At the DFT-r2SCAN level, the neutral V_N defect (next to 4 In and 2 Sc) in ordered Sc₀.₅In₀.₅N (No. 15) (32-atom cell, from the pure elements) shows an E_f of 2.7 eV.